{"compound": "Co7Nb2", "system": "(001)-cut slab, about 12 Å thick, with ruthenium in place of the outermost cobalt", "method": "DFT-HSE06", "remark": "doubtful", "E_vac − EF [eV]": 4.83}
{"compound": "NbTiZr2N4(110) surface", "space_group": "P4mm", "system": "4.4 Å thick", "method": "DFT-HSE06", "E_vac − EF [eV]": 2.66}
{"compound": "Sc4Ni5Zn", "space_group": "P4/mmm", "system": "(110) surface, 8.8 Å film", "method": "DFT-r2SCAN", "E_vac − EF [eV]": 3.72}
{"compound": "barium", "system": "(0001)-cut slab, about 14 Å thick, with calcium in place of the outermost barium", "method": "PBEsol+SOC", "E_vac − EF [eV]": 2.58}
{"compound": "Cu4Pd4Pt(110) surface", "space_group": "I4/mmm", "system": "11.4 Å thick", "method": "DFT-HSE06", "E_vac − EF [eV]": 4.90}
{"compound": "Sn2Au2Sb(010) surface", "space_group": "Cmc2_1", "system": "18.8 Å thick", "method": "DFT-PBEsol", "E_vac − EF [eV]": 4.45}
{"compound": "Ir2SrGe2(100) surface", "space_group": "I4/mmm", "system": "8.4 Å thick", "method": "HISS", "remark": "doubtful", "E_vac − EF [eV]": 4.07}
{"compound": "ZnSc2(100) surface", "space_group": "I4/mmm", "system": "9.8 Å thick", "method": "DFT-r2SCAN", "E_vac − EF [eV]": 3.32}
{"compound": "LaZrSi", "space_group": "P4/nmm", "system": "(100) surface, 8.5 Å film", "method": "DFT-HSE06", "E_vac − EF [eV]": 2.93}
{"compound": "NiPt5(010) surface", "space_group": "Cmmm", "system": "11.6 Å thick", "method": "DFT-HSE06", "remark": "doubtful", "E_vac − EF [eV]": 5.55}
{"compound": "NbZr3N4(11-20) surface", "space_group": "R-3m", "system": "6.4 Å thick", "method": "HISS", "E_vac − EF [eV]": 2.74}
{"compound": "IrNi", "space_group": "R-3m", "system": "(10-10) surface, 6.1 Å film", "method": "DFT-HSE06", "E_vac − EF [eV]": 4.97}
{"compound": "Al3PdSc3Si2(10-10) surface", "space_group": "P-62m", "system": "11.4 Å thick", "method": "r²SCAN+D3(BJ)", "E_vac − EF [eV]": 3.30}
{"compound": "Sc3AsS2(10-10) surface", "space_group": "P-3m1", "system": "12.9 Å thick", "method": "optB86b-vdW", "E_vac − EF [eV]": 3.78}
{"compound": "In2Mg2Sr2Ba(11-20) surface", "space_group": "R-3m", "system": "13.0 Å thick", "method": "DFT-r2SCAN", "E_vac − EF [eV]": 3.13}
{"compound": "ScNb2B4", "space_group": "Immm", "system": "(010) surface, 8.4 Å film", "method": "r²SCAN+rVV10", "E_vac − EF [eV]": 4.33}